Computed values

We ran r2SCAN with HSE06 band edges on Mg incorporated on the Ga sublattice (MgGa) in Ga5As3S3 [Pmm2, No. 25] (2g (0, 0.35, 0.03), in the defect's most favourable growth limit) (remark: further charges may be stable) and found that its ΔHf (EF = E_VBM + Eg/2) is 0.85 eV. We ran r²SCAN on the (111) surface of Mn2RuSi [F-43m] (ending in half a plane of Mn over Mn and Ru) and found that its E_vac − EF is 3.9 eV. We ran r2SCAN with HSE06 band edges on S on O's site in Pb(OH)I [Pnma] (in equilibrium with the phases into which the crystal would decompose) and found that its formation energy (charge -2, Fermi level at VBM) is 7.71 eV. When a (110)-oriented NdCoC2 surface [Cc, No. 9] (top layer Nd, then Co) is calculated with r²SCAN, the E_vac − EF is 2.6 eV. We ran HSE06 on Nb incorporated on the W sublattice (NbW) in 2H-WS2 [P63/mmc, No. 194] and found that its μ_spin(q = -1) is 0 μ_B. When a (101)-oriented Gd2BiO2 surface [I4/mmm, No. 139] (top layer half a layer of Bi, then O) is calculated with r²SCAN, the E_vac − EF is 3.4 eV. When O incorporated on the S sublattice (OS) in MoS2 [P63/mmc, No. 194] (in the growth limit that most favours this defect) is calculated with r2SCAN+rVV10 with HSE06 band edges (remark: The perfect crystal gains by a distortion that a defect or a carrier set off in another calculation, so it is probably unstable at 0 K, and these numbers are for the undistorted form), the ΔHf (EF = E_VBM + Eg/2) is 0.45 eV. We ran r2SCAN with HSE06 band edges on a missing Al atom (VAl) in Al4C2SeS [I-4, No. 82] and found that its emission linewidth at 300 K for electron capture by the +2 charge state is 0.41 eV. When a (110)-oriented MgCd3O4 surface [P-43m, No. 215] (top layer O, then 2 Cd, from the bulk band edges) is calculated with HSE06, the valence band maximum below the vacuum level is 6.7 eV. When a (001)-oriented Ca4Nb2O9 surface [P21/c, No. 14] (top layer half a layer of Ca, then O) is calculated with r²SCAN, the γ_avg is 1.21 J/m2, the energy separation of unfilled surface states below the conduction-band bottom is 0.74 eV and the mean tensile surface stress τ (in-plane average) is -0.2 N/m. When the (101) surface of Fe4Pt [I4/m] (ending in Fe over Fe and Pt) is calculated with r²SCAN, the outward relaxation of surface Fe atoms relative to the slab center is -0.08 Å. When O incorporated on the P sublattice (OP) in RuP3 [P-1, No. 2] (2i site at (0.18, 0.05, 0.94), under the growth conditions most favorable for the defect) is calculated with r2SCAN with HSE06 band edges (remark: further charges may be stable), the formation energy (charge +1, Fermi level at VBM) is 0.98 eV and the formation energy (charge 0, Fermi level at VBM) is 2.27 eV. When Cl incorporated on the S sublattice (ClS) in SbPS4 [P-1, No. 2] (2i site at (0.24, 0.63, 0.66), under the growth conditions most favorable for the defect) is calculated with r2SCAN+rVV10 with HSE06 band edges, the ΔHf (EF = E_VBM + Eg/2) is 0.82 eV. We ran HSE06 on a (11-23)-oriented huntite-type HoAl3(BO3)4 surface (top layer 3 O, then B, from the bulk band edges) (remark: 4f levels left out) and found that its EA is 1.0 eV. When a (11-1)-oriented Cu2Ga2SeS3 surface [C2, No. 5] (top layer Cu, then GaS2, from the bulk band edges) is calculated with r²SCAN, the EA is 4.2 eV. When N incorporated on the O sublattice (NO) in larnite (Ca2SiO4) (4e site at (0.33, 0.75, 0.31), most favorable growth conditions for the defect) is calculated with r2SCAN with HSE06 band edges, the ΔHf (EF = E_VBM + Eg/2) is 1.27 eV.